Simulation summary

r²SCAN predicts that a Zn atom (bonded to 3 O; to 4 O without the defect; 2.29 Å from the defect) at an O vacancy (charge +2; the missing O was bonded to 1 Ga and 2 Zn; nearest metals Zn at 2.2 Å, Zn at 2.3 Å, Ga at 2.7 Å, Ga at 3.1 Å and Zn at 3.3 Å) in amorphous Ga-Zn oxide (Ga:Zn = 1:5) (remark: not checked against measurements; a learned potential made the glass; includes a lasting rearrangement of the glass; without the cell's charged background, about 0.2 eV higher per unit of positive charge; with the core hole its sign may differ) has a Zn 1s binding energy shift without final-state effects, relative to the Zn average in the defect-free film of 0.80 eV and an initial-state Zn 1s core-level binding energy shift relative to the same atom in the defect-free structure of 1.12 eV. r²SCAN predicts that a Zn atom (bonded to 4 O; 3.96 Å from the defect) at an O vacancy holding two H (charge 0; as two H on metals; the missing O was bonded to 3 In; nearest metals In at 2.0 Å, In at 2.3 Å, In at 2.5 Å, Zn at 2.9 Å and In at 3.4 Å) in a-InZnO (In:Zn = 5:1) (remark: not checked against measurements; a learned potential made the glass; with the core hole its sign may differ) has a Zn 1s binding energy shift without final-state effects, relative to the Zn average in the defect-free film of -0.48 eV and an initial-state Zn 1s core-level binding energy shift relative to the same atom in the defect-free structure of -0.03 eV. r²SCAN predicts that a Zn atom (bonded to 4 O; 3.77 Å from the defect) at an O vacancy with one H 3.0 Å away (charge -1; as H on metal; the missing O was bonded to 1 In and 3 Zn; the metals nearest to the vacant site are Zn at 1.4 Å, Zn at 1.5 Å, In at 2.1 Å, Zn at 2.5 Å and Zn at 3.2 Å) in a-InZnO (In:Zn = 1:3) (remark: not checked against measurements; a learned potential made the glass; it may ionize in a larger cell; metals trap two of the electrons, and in HSE06 such forms are almost never as stable as charge +1; without the cell's charged background, about 0.2 eV higher per unit of positive charge; with the core hole its sign may differ) has a Zn 1s binding energy shift without final-state effects, relative to the Zn average in the defect-free film of -0.42 eV and an initial-state Zn 1s core-level binding energy shift relative to the same atom in the defect-free structure of -0.10 eV. r²SCAN gives a Zn atom (bonded to 4 O; 3.86 Å from the defect) at interstitial H (charge -1; as H on metal; nearest metals Ga at 1.7 Å, Zn at 2.2 Å, In at 2.2 Å, Zn at 2.8 Å and In at 3.1 Å) in amorphous mixed oxide of indium, gallium and zinc in the atomic proportions 1:1:2 (remark: not checked against measurements; a learned potential made the glass; usually not the lowest form at this charge; without the cell's charged background, about 0.2 eV higher per unit of positive charge; with the core hole its sign may differ) a Zn 1s binding energy shift without final-state effects, relative to the Zn average in the defect-free film of 0.00 eV and an initial-state Zn 1s core-level binding energy shift relative to the same atom in the defect-free structure of -0.09 eV. r²SCAN predicts that a Zn atom (bonded to 5 O; 3.76 Å from the defect) at an O vacancy holding one H (charge +1; as H on metal; the missing O was bonded to 1 In, 1 Ga and 2 Zn; nearest metals Ga at 1.9 Å, Zn at 2.3 Å, In at 2.5 Å, Zn at 2.6 Å and Ga at 3.2 Å) in amorphous mixed oxide of indium, gallium and zinc in the atomic proportions 3:2:1 (remark: not checked against measurements; a learned potential made the glass; includes a lasting rearrangement of the glass; without the cell's charged background, about 0.2 eV higher per unit of positive charge; with the core hole its sign may differ) has a Zn 1s binding energy shift without final-state effects, relative to the Zn average in the defect-free film of -0.04 eV and an initial-state Zn 1s core-level binding energy shift relative to the same atom in the defect-free structure of 0.02 eV. r²SCAN gives a Zn atom (bonded to 4 O; 2.19 Å from the defect) at an O vacancy (charge +2; the missing O was bonded to 4 Zn; nearest metals Zn at 1.9 Å, Zn at 2.0 Å, Zn at 2.2 Å, Zn at 2.5 Å and Zn at 3.4 Å) in amorphous In-Ga-Zn oxide (In:Ga:Zn = 1:1:4) (remark: not checked against measurements; a learned potential made the glass; includes a lasting rearrangement of the glass; without the cell's charged background, about 0.2 eV higher per unit of positive charge; with the core hole its sign may differ) a Zn 1s binding energy shift without final-state effects, relative to the Zn average in the defect-free film of 0.60 eV and an initial-state Zn 1s core-level binding energy shift relative to the same atom in the defect-free structure of 0.64 eV. r²SCAN predicts that a Zn atom (bonded to 4 O; 2.65 Å from the defect) at interstitial H (charge -1; as H on metal; nearest metals Zn at 1.7 Å, Ga at 1.8 Å, Zn at 2.6 Å, Ga at 2.7 Å and Zn at 2.7 Å) in a-GaZnO (Ga:Zn = 1:1) (remark: not checked against measurements; a learned potential made the glass; usually not the lowest form at this charge; without the cell's charged background, about 0.2 eV higher per unit of positive charge; with the core hole its sign may differ) has a Zn 1s binding energy shift without final-state effects, relative to the Zn average in the defect-free film of 0.27 eV and an initial-state Zn 1s core-level binding energy shift relative to the same atom in the defect-free structure of 0.04 eV. r²SCAN gives a Zn atom (neighbours O at 1.92, 1.95, 1.97 and 2.13 Å; nearest metal Zn at 2.94 Å; 2.45 Å from the defect) at interstitial H (charge +1; as a hydroxyl; nearest metals Zn at 2.4 Å, Zn at 2.4 Å, Zn at 2.5 Å, Zn at 2.8 Å and Zn at 2.8 Å) in a-InZnO (In:Zn = 1:5) (remark: not checked against measurements; a learned potential made the glass; without the cell's charged background, about 0.2 eV higher per unit of positive charge; with the core hole its sign may differ) a Zn 1s binding energy shift without final-state effects, relative to the Zn average in the defect-free film of -0.08 eV and an initial-state Zn 1s core-level binding energy shift relative to the same atom in the defect-free structure of -0.73 eV. r²SCAN gives a Zn atom (bonded to 4 O; 3.40 Å from the defect) at interstitial H (charge -1; as a hydroxyl; nearest metals Ga at 2.6 Å, Ga at 2.6 Å, Ga at 2.8 Å, Ga at 3.4 Å and Zn at 3.4 Å) in amorphous In-Ga-Zn oxide (In:Ga:Zn = 2:3:1) (remark: not checked against measurements; a learned potential made the glass; it may ionize in a larger cell; metals trap two of the electrons, and in HSE06 such forms are almost never as stable as charge +1; without the cell's charged background, about 0.2 eV higher per unit of positive charge; with the core hole its sign may differ) a Zn 1s binding energy shift without final-state effects, relative to the Zn average in the defect-free film of 0.15 eV and an initial-state Zn 1s core-level binding energy shift relative to the same atom in the defect-free structure of 0.19 eV. r²SCAN gives a Zn atom (bonded to 5 O; 3.99 Å from the defect) at an O vacancy (charge +2; the missing O was bonded to 2 Ga and 2 Zn; nearest metals Ga at 2.1 Å, Zn at 2.2 Å, Zn at 2.3 Å, Ga at 2.4 Å and In at 3.4 Å) in a-InGaZnO4 (cooling rate 3 K/ps) (remark: not checked against measurements; a learned potential made the glass; without the cell's charged background, about 0.2 eV higher per unit of positive charge; with the core hole its sign may differ) a Zn 1s binding energy shift without final-state effects, relative to the Zn average in the defect-free film of 0.13 eV and an initial-state Zn 1s core-level binding energy shift relative to the same atom in the defect-free structure of 0.28 eV. r²SCAN predicts that a Zn atom (bonded to 4 O; 3.45 Å from the defect) at interstitial H (charge +1; as a hydroxyl; nearest metals Zn at 2.4 Å, In at 2.5 Å, Zn at 2.6 Å, Ga at 2.8 Å and Zn at 3.5 Å) in amorphous In-Ga-Zn oxide (In:Ga:Zn = 1:3:2) (remark: not checked against measurements; a learned potential made the glass; without the cell's charged background, about 0.2 eV higher per unit of positive charge; with the core hole its sign may differ) has a Zn 1s binding energy shift without final-state effects, relative to the Zn average in the defect-free film of -0.37 eV and an initial-state Zn 1s core-level binding energy shift relative to the same atom in the defect-free structure of 0.06 eV. r²SCAN gives a Zn atom (bonded to 4 O; 2.42 Å from the defect) at interstitial H (charge +1; as a hydroxyl; nearest metals Zn at 2.3 Å, Zn at 2.4 Å, In at 2.7 Å, Zn at 2.9 Å and In at 2.9 Å) in amorphous In-Zn oxide (In:Zn = 2:1) (remark: not checked against measurements; a learned potential made the glass; without the cell's charged background, about 0.2 eV higher per unit of positive charge; with the core hole its sign may differ) a Zn 1s binding energy shift without final-state effects, relative to the Zn average in the defect-free film of 0.27 eV and an initial-state Zn 1s core-level binding energy shift relative to the same atom in the defect-free structure of 0.17 eV. r²SCAN gives a Zn atom (bonded to 5 O; 3.22 Å from the defect) at an O vacancy (charge 0; the missing O was bonded to 2 In and 2 Zn; nearest metals In at 1.7 Å, Zn at 2.1 Å, Zn at 2.4 Å, In at 2.6 Å and Zn at 3.2 Å) in amorphous In-Zn oxide (In:Zn = 1:2) (remark: not checked against measurements; a learned potential made the glass; it may ionize in a larger cell; with the core hole its sign may differ) a Zn 1s binding energy shift without final-state effects, relative to the Zn average in the defect-free film of 0.09 eV and an initial-state Zn 1s core-level binding energy shift relative to the same atom in the defect-free structure of 0.07 eV. r²SCAN gives a Zn atom (bonded to 4 O; 3.19 Å from the defect) at interstitial H (charge -1; as a hydroxyl; nearest metals Ga at 2.5 Å, Ga at 2.5 Å, Ga at 2.6 Å, Ga at 3.0 Å and Ga at 3.1 Å) in amorphous Ga-Zn oxide (Ga:Zn = 2:1) (remark: not checked against measurements; a learned potential made the glass; metals trap two of the electrons; includes a lasting rearrangement of the glass; without the cell's charged background, about 0.2 eV higher per unit of positive charge; with the core hole its sign may differ) a Zn 1s binding energy shift without final-state effects, relative to the Zn average in the defect-free film of -0.26 eV and an initial-state Zn 1s core-level binding energy shift relative to the same atom in the defect-free structure of -0.02 eV. r²SCAN gives a Zn atom (bonded to 4 O; 3.37 Å from the defect) at an O vacancy (charge 0; the missing O was bonded to 1 Ga and 2 Zn; nearest metals Zn at 1.3 Å, Ga at 1.6 Å, Zn at 2.2 Å, Zn at 3.4 Å and Ga at 3.4 Å) in a-GaZnO (Ga:Zn = 1:2) (remark: not checked against measurements; a learned potential made the glass; with the core hole its sign may differ) a Zn 1s binding energy shift without final-state effects, relative to the Zn average in the defect-free film of -0.34 eV and an initial-state Zn 1s core-level binding energy shift relative to the same atom in the defect-free structure of 0.11 eV. r²SCAN predicts that a Zn atom (bonded to 3 O and 1 H; to 4 O without the defect; 1.72 Å from the defect) at an O vacancy with one H 3.2 Å away (charge -1; as H on metal; the missing O was bonded to 1 In, 1 Ga and 1 Zn; the metals nearest to the vacant site are In at 1.7 Å, In at 2.0 Å, In at 2.3 Å, Zn at 2.3 Å and Zn at 3.7 Å) in amorphous mixed oxide of indium, gallium and zinc in the atomic proportions 5:1:6 (remark: not checked against measurements; a learned potential made the glass; the structure isn't a minimum in HSE06; metals trap two of the electrons, and in HSE06 such forms are almost never as stable as charge +1; without the cell's charged background, about 0.2 eV higher per unit of positive charge; with the core hole its sign may differ) has a Zn 1s binding energy shift without final-state effects, relative to the Zn average in the defect-free film of 0.50 eV and an initial-state Zn 1s core-level binding energy shift relative to the same atom in the defect-free structure of 0.54 eV.